First-principles data

La2PtPdP2 (space group P-6m2), neutral H interstitial, 24-atom cell, from the pure elements by HSE (remark: doubtful: it includes the strain energy of another functional's geometry) => E$_{form}$ 0.17 eV
(110)-oriented tetragonal HfAuAg surface (space group P4/mmm), 9.9 Å film by r2SCAN+SOC => density of states within about 0.2 eV of the Fermi energy 0.413 states/eV per atom
orthorhombic Sn$_{3}$Ge$_{2}$ (space group Imma) by HSE => mean atomic volume 30.1 Å^3/atom
rhombohedral Hf$_{3}$Zr$_{4}$N$_{7}$ (space group R3), N-site C (site 2 of 3), 1 in 14 by HSE (remark: doubtful: it includes the strain energy of another functional's geometry) => substitution energy 1.15 eV
(10$\bar{1}$0)-oriented hexagonal CaNi$_{2}$Ga surface (space group P6$_{3}$/mmc), 10.6 Å film by HSE (remark: doubtful) => density of states within about 0.2 eV of the Fermi energy 0.587 states/eV per atom
monoclinic Ga$_{2}$BP$_{3}$ (space group Cm) by HSE => CBM effective mass 0.31 m0
rhombohedral MgSnSi$_{2}$O$_{6}$ (space group R3), nanosheet, 2 layers by HSEsol => theoretical direct band gap 3.773 eV
Na2LiCoH6 (space group P-3m1), (11-20) surface, 7.5 Å film by GGA-PBEsol => surface energy per unit area 0.43 J/m²
rhombohedral Sc$_{4}$AgZnGa$_{2}$ (space group R$\bar{3}$m), Sc-site Ta (8-fold site), 1 in 16 by r2SCAN+D3(BJ) => substitution energy 1.74 eV
m-zirconia, Zr-site Na, 1 in 8 by HSE => a-axis length 5.264 Å, unit-cell parameter b 5.193 Å, cell parameter along the c axis 5.328 Å, average distance from the impurity site to the 7 nearest atoms 2.309 Å, relative variation of the volume per atom 1.938 %
tetragonal PdTeI (space group P4$_{2}$/mmc) by r²SCAN => a-axis length 7.987 Å, cell parameter along the c axis 5.745 Å, ρ$_{calc}$ 6.541 g/cm^3, average nearest-neighbour interatomic distance 2.654 Å, shortest interatomic distance 2.609 Å
tetragonal HfAg$_{4}$Zn$_{5}$ (space group P4/mmm) by PET-MAD-S 1.6 (machine-learned potential) => softest optical mode frequency at q = 0 (negative if unstable) 48.07 cm^-1
monoclinic iodine (space group C2), neutral vacancy (site 3 of 4), 24-atom cell by r2SCAN+D3(BJ) => average outward relaxation of the first-neighbor shell around the defect -0.390 Å, maximum atomic displacement in the host lattice 0.466 Å
RhAu$_{4}$, (101)-oriented slab, about 10 Å thick ({531} on the underlying cubic axes), with Pt for the outermost Au by GGA-PBEsol => average nearest-neighbour interatomic distance 2.689 Å, out-of-plane distance between the outermost atoms 8.877 Å, shortest interatomic distance between a substituted site and the remainder of the film 2.604 Å
La3RhPt2In3 (space group P31m) by SOGGA => density of states within about 0.4 eV of the Fermi energy 0.716 states/eV per atom
(010)-oriented orthorhombic AgNi$_{2}$GaF$_{8}$ surface (space group Cmmm), 10.1 Å film by WC => net spin moment 0.33 μB/atom
tetragonal SrCrF$_{4}$ (space group I4/mcm), neutral Sr interstitial, 24-atom cell by LAK => total spin magnetic moment of the cell 18 Bohr magnetons, highest spin magnetic moment among all atomic sites 4.570 Bohr magnetons
(001)-oriented orthorhombic TaPt surface (space group Pmma), 10.0 Å film by r²SCAN => average nearest-neighbour interatomic distance 2.748 Å, extent of the slab's atomic coordinates along the surface normal 7.912 Å, shortest interatomic distance 2.722 Å
CuSbTe (space group Pnma) by PET-OMat-S (machine-learned potential) => Hill shear modulus 15.94 GPa, modulus of elasticity (Hill average) 42.65 GPa, VRH Poisson's ratio 0.338, polycrystalline longitudinal sound velocity 3.304 km/s, transverse acoustic velocity v$_{T}$ in polycrystalline form 1.634 km/s, θ$_{D}$ from the mean sound velocity 177.7 K
Sr2TiMoO6 (space group P4/mmm) by HSE12s (remark: doubtful: a missing or small moment may come from starting with too little spin, or none) => density of states within about 0.4 eV of the Fermi energy 0.207 states/eV per atom
trigonal Cs$_{2}$NaIrCl$_{6}$ (space group P$\bar{3}$m1) by HSE => a-axis length 7.374 Å, cell parameter along the c axis 6.702 Å
Ta15Ru (space group Pm-3m), neutral Ta vacancy (site 3 of 4), 32-atom cell by HSE => density of states within about 0.4 eV of the Fermi energy 0.912 states/eV per atom
monoclinic SrZrGe$_{2}$O$_{7}$ (space group C2), Ge-site Sb, 1 in 6 by r²SCAN => total spin magnetic moment of the cell 1 Bohr magnetons, highest spin magnetic moment among all atomic sites 0.185 Bohr magnetons
Ni7As2Te (space group I4/mmm), Zn substituting for Ni (12-fold site), 7.14% Zn by r2SCAN+SOC => density of states within about 0.4 eV of the Fermi energy 0.705 states/eV per atom
CaTi2Ga4 (space group I4/mmm), (100) surface, 3.4 Å film by HSE => theoretical E$_{gap}$ 0.00 eV
Mg2NbRh4In (space group P4/mmm), neutral In-on-Nb antisite, 32-atom cell, from the pure elements by r²SCAN => E$_{form}$ -0.17 eV
tetragonal Sc$_{2}$NiAl$_{4}$Ge$_{2}$ (space group I4/mmm) by PBEsol+DMFT => highest long-lived on-site d-electron moment in the paramagnetic (PM) phase 0.019 Bohr magnetons, largest instantaneous d-electron local moment 0.942 Bohr magnetons, ratio of the quasiparticle effective mass to the band mass 1.011
trigonal CaMnF$_{6}$ (space group P312), Ca-site Sr, 1 in 6 by HSE => theoretical width of the largest electronic gap close to E$_{F}$ 5.540 eV, theoretical E$_{LUMO}$ − E$_{HOMO}$ 5.540 eV, total spin magnetic moment of the cell 18 Bohr magnetons, highest spin magnetic moment among all atomic sites 2.648 Bohr magnetons
Ti2Ru3IrAl2 (space group P4/mmm), neutral Ti-on-Ru antisite (next to 8 Ti), 32-atom cell, from the pure elements by GGA-PBEsol => E$_{form}$ 1.78 eV
InGa4P5 (space group R3m), (11-20) surface, 7.8 Å film by HSE => ionization energy 5.81 eV
Ca2Pd2Cu, (100) film, about 7 Å thick (on the ordered crystal's own axes) by mBEEF => density of states within about 0.2 eV of the Fermi energy 0.382 states/eV per atom
hexagonal Ba$_{3}$Sr (space group P$\bar{6}$m2), Ba-site Lu (next to 12 Ba), 1 in 27 by GGA-PBEsol => density of states within about 0.4 eV of the Fermi energy 1.623 states/eV per atom